First-principles data

When CuFeSc2O5 in P63/mmc is calculated with r²SCAN+U, the magnetization allowing for noncollinear spins is 0.00 T and the m$_{net}$ per magnetic atom (spins free to rotate) is 0.00 μ_B. When Li4TlInBi2 in P-3m1 is calculated with r²SCAN+rVV10, the compression modulus is 33 GPa. We ran r²SCAN+rVV10 on CuAuO(SeO$_{3}$) in P2$_{1}$/c, #14 and found that its cell volume per atom is 13.6 A^3/atom. When CoMoF$_{7}$ in Imma, #74 is calculated with r²SCAN+U+rVV10, the cell volume per atom is 14.7 A^3/atom. We ran r²SCAN+DMFT at 600 K with a fixed double counting, paramagnetic on TiW$_{2}$Mn$_{2}$ in R$\bar{3}$m, #166 (double counting: fixed, bands: r2scan, kelvin: 600) and found that its charge gap of the paramagnetic DMFT solution is 0.0 eV and its maximum persistent local moment μ$_{loc}$ (one Cartesian component, paramagnetic DMFT) is 0.64 μ_B. We ran DFT (r2SCAN) on Ho$_{3}$Mn$_{3}$Fe$_{8}$B$_{4}$ in P6/mmm, #191 and found that its cell volume per atom is 12.8 A^3/atom. When Ge$_{2}$TaO$_{6}$ in P2$_{1}$/c, #14 is calculated with DFT (r2SCAN), the mass density is 7.17 g cm⁻³, the E$_{hull}$ (compound itself excluded from the hull) is 47 meV per atom and the cohesive energy (E$_{coh}$) is 5.86 eV per atom. We ran r²SCAN+rVV10 on AuTaSe in C2/m, #12 and found that its E$_{f}$ is -0.45 eV per atom. We ran r²SCAN+U on Sr$_{2}$ZnCoO$_{4}$ in Pmc2$_{1}$, #26 and found that its E$_{f}$ is -2.17 eV per atom. When Ba2ZrMoO6 in P4/mmm (bands: r2scan) is calculated with constrained RPA (on r²SCAN's bands without spin), the U_cRPA (frontier d bands) is 2.7 eV, the J$_{H}$ (cRPA, frontier d bands) is 0.28 eV, the U/W (cRPA, frontier d bands) is 1.44 and the ratio of the intersite electron-transfer energy cost to the hopping-induced orbital broadening is 0.99. We ran DFT (r2SCAN) on BeH(BH$_{4}$) in I2$_{1}$2$_{1}$2$_{1}$, #24 and found that its total releasable H$_{2}$ content by weight is 20.27 %. When strontium borophosphate in P3$_{1}$, #144 is calculated with hybrid DFT (HSE06), the theoretical energy gap is 7.52 eV.